Calculated properties

* HfMo3Zr2C2N4 (space group Amm2): LDA (remark: doubtful: it includes the strain energy of another functional's geometry) energy of mixing from Hf2ZrCN2 and Mo2ZrCN2 in the I4/mmm structure -6.153 meV/atom